Q: What does RPBE//r2SCAN+rVV10 give for the etch step (*Ge)(*GeH)2Ge(OCH3) + HCl(g) → (*Ge)(*GeH)GeCl(OCH3) + *GeH2 (HCl breaking the Ge-Ge chain bond) on H/Ge(110) at a coverage of one H on every top-layer Ge atom (1.36 nm² cell) (remark: not checked against measurements)?
A: The initial-state adsorption energy E_ad (negative for binding) is 0.03 eV and the product energy minus the sum of the isolated reactant energies is 1.31 eV.

Q: What does HSE06-D3(BJ)//r2SCAN+rVV10 give for the ligand transfer F* + SiCl3(CH3) → Cl* + SiFCl2(CH3), which hands Cl to a top Hf atom (originally bonded to 5 F and 1 O) on amorphous HfO2 with 6.7×10¹⁴ F atoms/cm² (1.19 nm² cell) (remark: not checked against measurements; one patch of a glass that a learned potential made; the surface is metastable, as it has a lower form)?
A: The binding energy of the reactant on the surface before reaction (negative if bound) is -0.84 eV, the ΔE_rxn (separated reactants → separated products) is -0.28 eV, the reaction energy before product desorption, relative to the separated reactants is -0.81 eV and the E_des of the gaseous product is 0.53 eV.

Task: estimate the ωB97M-V//r2SCAN+rVV10 result for the reaction O-H* + AlMe3 → O-AlMe2* + CH4 (first ligand exchange) on α-quartz SiO2(10-10) with 7.6 vicinal silanols per nm² (1.31 nm² cell) (remark: not checked against measurements).
Answer: pre-reaction adsorption energy, negative when bound -1.12 eV, ΔE_rxn from the separated reactants to the separated products -2.77 eV, reaction energy ΔE, separated reactants → adsorbed products (before desorption) -2.94 eV and product desorption energy 0.17 eV

Q: What does HSE06-D3(BJ)//r2SCAN+rVV10 give for the reaction PH3(g) → PH2* + H* (dissociative adsorption; PH2 goes to the In atom and H to the As atom) at a threefold atom at the trench's edge and the dimer atom that it bears (bare In and bare As) on clean β2(2×4) reconstruction of InAs(001) (2.96 nm² cell) (remark: not checked against measurements)?
A: The pre-reaction adsorption energy, negative when bound is -0.80 eV and the reaction energy with the separated reactants as the zero of energy, to the product is -0.76 eV.

Q: What does r2SCAN+rVV10 give for the reaction BCl3(g) → BCl2* + Cl* (dissociative adsorption) at the two atoms of the upper terrace's last dimer (bare Si and bare Si) on Si(001)-(2×1) with SB steps having rebonded edges and H passivation away from the reaction site (4.73 nm² cell) (remark: not checked against measurements; a bare dimer is flat rather than buckled in some state)?
A: The pre-reaction adsorption energy, negative when bound is -0.32 eV and the reaction energy with the separated reactants as the zero of energy, to the product is -2.34 eV.

Q: What does RPBE//r2SCAN+rVV10 give for the reaction GeH4(g) → GeH3* + H* (dissociative adsorption; GeH3 goes to the N atom and H to the Ga atom) at two top atoms that face each other across a trough (bare Ga and bare N) on GaN(10-10) surface without adsorbates (1.32 nm² cell) (remark: not checked against measurements)?
A: The pre-reaction adsorption energy, negative when bound is 0.03 eV, the reaction energy with the separated reactants as the zero of energy, to the product is -0.53 eV and the best-site reaction energy, separated reactants to product (best of the sites found) is -1.20 eV.

Q: What does rev-vdW-DF2//r2SCAN+rVV10 give for the reaction N-H* + NiCp2 → N-Ni(C5H5)* + CpH (first ligand exchange) on β-Si3N4(0001), surface coverage 6.0 NH2 nm⁻² and 6.0 NH nm⁻² (1.50 nm² cell) (remark: not checked against measurements)?
A: The pre-reaction adsorption energy, negative when bound is -0.44 eV and the reaction energy from separated reactants to separated products, best site found is 0.30 eV.

Q: What does ωB97M-V//r2SCAN+rVV10 give for the reaction GeH4(g) → GeH3* + H* (dissociative adsorption; GeH3 goes to the Al adatom and H to the N rest atom) at an adatom and the nearest rest atom (bare Al and bare N) on clean AlN(000-1)-2×2 with Al adatoms (1.00 nm² cell) (remark: not checked against measurements)?
A: The pre-reaction adsorption energy, negative when bound is -0.64 eV and the best-site reaction energy, separated reactants to product (best of the sites found) is -2.95 eV.

Q: What does rev-vdW-DF2//r2SCAN+rVV10 give for the reaction AlCl3 → AlCl2* + Cl* (dissociative adsorption) on bare wurtzite ZnO(10-10) (1.34 nm² cell) (remark: not checked against measurements)?
A: The reactant E_ad (negative for exothermic adsorption) is -3.37 eV, the E_rxn of the product vs. separated reactants is -3.32 eV and the reaction energy from infinitely separated reactants to the product, best site found is -3.52 eV.

Q: What does ωB97M-V//r2SCAN+rVV10 give for the reaction Ga(CH3)3(g) → Ga(CH3)2* + CH3* (dissociative adsorption; Ga(CH3)2 goes to the N atom and CH3 to the In atom) at two bonded surface atoms (bare In and bare N) on InN(11-20) surface without adsorbates (1.40 nm² cell) (remark: not checked against measurements)?
A: The pre-reaction adsorption energy, negative when bound is -2.04 eV and the reaction energy with the separated reactants as the zero of energy, to the product is -2.32 eV.

Task: estimate the HSE06-D3(BJ)//r2SCAN+rVV10 result for the ligand transfer F* + GeCl4 → Cl* + GeFCl3, which hands Cl to a top Al atom (originally bonded to 2 O and 2 F) on (0001) surface of fluorinated α-Al2O3, 10.2 F atoms/nm² (1.37 nm² cell) (remark: not checked against measurements; the starting site has a lower form).
Answer: binding energy of the reactant on the surface before reaction (negative if bound) -0.48 eV, ΔE_rxn (separated reactants → separated products) 0.26 eV, reaction energy before product desorption, relative to the separated reactants -0.42 eV and E_des of the gaseous product 0.67 eV

Q: What does rev-vdW-DF2//r2SCAN+rVV10 give for the reaction Zn(CH3)2(g) → ZnCH3* + CH3* (dissociative adsorption; ZnCH3 goes to the P atom and CH3 to the In atom) at two top atoms that face each other across a trough (bare In and bare P) on InP(110) surface without adsorbates (1.47 nm² cell) (remark: not checked against measurements)?
A: The pre-reaction adsorption energy, negative when bound is -0.63 eV and the reaction energy with the separated reactants as the zero of energy, to the product is -0.66 eV.

Q: What does HSE06-D3(BJ)//r2SCAN+rVV10 give for the reaction O-H* + WF6 → O-WF5* + HF (first ligand exchange) on hydroxylated rutile-SnO2(110) carrying 4.7 terminal OH nm⁻² and 4.7 bridging OH nm⁻² (1.29 nm² cell) (remark: not checked against measurements; other bonds change too; sensitive to the slab's thickness)?
A: The pre-reaction adsorption energy, negative when bound is -0.76 eV.

Q: What does rev-vdW-DF2//r2SCAN+rVV10 give for the etch step *Ga + *SbH2 + HF(g) → *Ga-F + SbH3(g) (HF turning SbH2 into SbH3; once the site has reacted with 2 HF) on GaSb (110) surface, no adsorbates (1.58 nm² cell) (remark: not checked against measurements; the reference surface relaxed to a lower form)?
A: The binding energy of the reactant on the surface before reaction (negative if bound) is -0.47 eV, the ΔE_rxn (separated reactants → separated products) is 0.90 eV and the reaction energy before product desorption, relative to the separated reactants is 0.25 eV.

Task: estimate the RPBE//r2SCAN+rVV10 result for the reaction GeH3(g) + H* → GeH4(g) (abstraction by a radical) at a surface Ge atom next to Si on Si(001)-2×1 with H termination (2.36 nm² cell) (remark: not checked against measurements).
Answer: reactant E_ad (negative for exothermic adsorption) 0.11 eV, ΔE_rxn (separated reactants → separated products) -0.58 eV, ΔE (separated reactants → adsorbed products, before desorption) -0.51 eV and gaseous product desorption energy -0.07 eV